Calculated properties

Q: What does PBEsol, with independent particles give for CaW₂B₆ (space group Immm, orthorhombic) (gap: HSE06, wavelength: 365, period: 100, width: 30, height: 150)?
A: The film refractive index at 365 nm is 2.73 and the extinction coefficient κ of the film at a wavelength of 365 nm is 1.95.

Task: estimate the r2SCAN meta-GGA result for Sc₂Co₃Ga₅ (space group Ibam, orthorhombic).
Answer: volume per atom 14.9 Å3/atom

Task: estimate the r2SCAN meta-GGA result for a (103)-oriented Ca₅Ag₃ surface (space group I4/mcm, tetragonal).
Answer: specific surface energy 0.64 J/m²

Q: What does r²SCAN, on the structure from r²SCANh, of the electrons alone, at long wavelengths give for RbAgHfTe₃ (space group P2₁/m, monoclinic)?
A: The n (r²SCAN) is 2.853 and the Δn (r2SCAN) is 0.995.

Q: What does r²SCAN+rVV10 give for Ag₂MgSiTe₄ (space group I4̄2m, tetragonal)?
A: The largest eigenvalue of κ_lat (r2SCAN, phonon BTE, T = 300 K) is 1.11 W m-1 K-1.

Task: estimate the r²SCAN+rVV10 result for TaNbB (space group Cmcm).
Answer: density 11.59 g cm⁻³, E_hull (compound itself excluded from the hull) 37 meV per atom, cohesive energy per atom 7.72 eV per atom and density of states at the Fermi level 0.50 per eV per atom

Q: What does HSEsol give for AgZn₂InTe₄ (space group I4̄, tetragonal)?
A: The formation energy from the elements is -0.47 eV per atom.

Task: estimate the r²SCAN, with independent particles result for Sc4GeS2 (space group Cmcm).
Answer: extinction coefficient κ of the film at a wavelength of 365 nm 2.05 and film refractive index at 365 nm 2.21

Q: What does r²SCAN, static, by perturbation theory give for Ba₃Y₄O₉ (space group R32, rhombohedral)?
A: The maximum static SHG coefficient for parallel polarizations is 0.41 pm/V and the powder average of the second-order non-linear coefficient d at zero frequency is 0.281 pm/V.

Task: estimate the r2SCAN meta-GGA result for Gd6WO12 (space group R-3).
Answer: Λ50 at 300 K (phonon BTE, r2SCAN) 45.7 nm and four-phonon contribution to the total scattering rate of heat-carrying phonons at 300 K (BTE, r2SCAN) 8.3 %

Task: estimate the r²SCAN+rVV10 result for Er₆Ga₂Al (space group Pnma, orthorhombic).
Answer: shear modulus 32 GPa and tensile modulus 82 GPa

Task: estimate the r2SCAN meta-GGA result for a (001)-oriented BaSr₂Ga₄ surface (space group Immm, orthorhombic).
Answer: specific surface energy 0.43 J/m²

Q: What does r²SCAN+rVV10 give for AgIn₃As₂Se₂ (space group P4̄m2, tetragonal)?
A: The volume per atom is 27.9 Å3/atom.

Q: What does DFT (PBEsol) give for a (0001)-oriented Ni₃InSnSe₂ surface (space group R3̄m, rhombohedral) (spin polarization neglected)?
A: The work function φ is 4.65 eV.

Q: What does HSEsol give for Zn₂TeS (space group Cm, monoclinic)?
A: The theoretical band-gap energy is 2.06 eV.
In experiments on ZnS0.5Te0.5 (alloy), the band gap is 2.36 eV.

Task: estimate the r²SCAN+U result for LaBi₃Ni₄O₁₂ (space group P1, triclinic).
Answer: density 8.38 g cm⁻³ and E_hull (compound itself excluded from the hull) 36 meV per atom

Q: What does r2SCAN meta-GGA give for Mo₂SbS₂ (space group P2₁/m, monoclinic)?
A: The B0 is 86 GPa.

Q: What does r2SCAN meta-GGA give for a (011)-oriented Y₂Ni₂Ga surface (space group Immm, orthorhombic) (spin polarization neglected)?
A: The specific surface energy is 1.36 J/m².

Q: What does Ziman's formula (on r²SCAN's electron-phonon coupling, with PBEsol's spin-orbit correction) give for HfTa₃Ga₂ (space group Fmm2, orthorhombic)?
A: The phonon-limited TCR at 300 K (r2SCAN, including any SOC correction) is 0.351 % per K.

Task: estimate the r²SCAN+U result for NiTi2(PO4)3 (space group R-3c).
Answer: volume per atom 12.1 Å3/atom

Task: estimate the DD-r²SCANH with spin-orbit coupling result for In2Te2S (space group Cc).
Answer: theoretical band-gap energy 2.13 eV

Task: estimate the phonons alone in r²SCAN, at 300 K result for Ag₃ZnIn (space group P2₁/m, monoclinic).
Answer: electron MFP at 300 K from r²SCAN 15.5 nm

Q: What does Meep, on r²SCAN give for Bi5Ti2O12 (space group C2/m)?
A: The ER of the wire-grid polarizer (WGP) at 365 nm is 14.4 dB and the wire-grid transmittance T at λ = 365 nm is 74 %.

Task: estimate the HSE06 hybrid DFT result for Rb2Tl12Te7 (space group P-6).
Answer: theoretical direct band gap 1.12 eV, theoretical band gap with SOC 0.76 eV, density 7.10 g cm⁻³ and E_hull (compound itself excluded from the hull) 42 meV per atom

Task: estimate the strained cells' stresses (r²SCAN) result for Cu₂ZnSiSe₂S₂ (space group P1, triclinic) (temperature: 600, bands: hse06, carriers: holes, doping: 19).
Answer: AMSET input longitudinal modulus 125 GPa

Q: What does r2SCAN meta-GGA give for Ba₃Cu₄As₄ (space group C2/m, monoclinic)?
A: The density is 6.14 g cm⁻³, the E_hull (compound itself excluded from the hull) is 22 meV per atom, the cohesive energy per atom is 3.77 eV per atom and the density of states at the Fermi level is 0.16 per eV per atom.

Task: estimate the r²SCAN+U result for Zn₃MnFe₈O₁₆ (space group R3m, rhombohedral).
Answer: total magnetic moment per atom 0.00 μ_B/atom

Q: What does r²SCAN+rVV10 give for Cd₄TeS₃ (space group R3m, rhombohedral)?
A: The κ_lat along the a axis at 300 K from the phonon Boltzmann equation in r2SCAN is 4.34 W m-1 K-1, the κ_lat,b (300 K, BTE, r2SCAN) is 4.34 W m-1 K-1, the lattice thermal conductivity along [001] at 300 K obtained by solving the BTE with r2SCAN force constants is 2.85 W m-1 K-1, the Λ50 at 300 K (phonon BTE, r2SCAN) is 34.4 nm, the lattice contribution to the thermal conductivity at 300 K (directional average, single isotope per element, r2SCAN + BTE) is 3.93 W m-1 K-1 and the four-phonon contribution to the total scattering rate of heat-carrying phonons at 300 K (BTE, r2SCAN) is 31.0 %.

Task: estimate the r²SCANh result for Ga₂BiP (space group I4̄2d, tetragonal).
Answer: formation energy from the elements -0.24 eV per atom

Task: estimate the Ziman's formula (on r²SCAN's electron-phonon coupling, with PBEsol's spin-orbit correction) result for W₂AlSi₃ (space group P4mm, tetragonal).
Answer: phonon-limited TCR at 300 K (r2SCAN, including any SOC correction) 0.404 % per K

Task: estimate the vdW-DF-cx result for Pt₄Au₅ (space group I4/mmm, tetragonal).
Answer: density 20.11 g cm⁻³, E_hull (compound itself excluded from the hull) 44 meV per atom and density of states at the Fermi level 0.72 per eV per atom

Task: estimate the r2SCAN meta-GGA result for a (401̄)-oriented Nb₄Ru surface (space group C2/m, monoclinic).
Answer: work function φ 4.52 eV